{"formula": "AcAsO4", "sg": "P21/c", "xc": "r2SCAN meta-GGA", "enthalpy of formation [eV/atom]": -2.65}
{"formula": "SnSc₂MgO₆", "sg": "R3", "xc": "r2SCAN meta-GGA", "enthalpy of formation [eV/atom]": -3.05}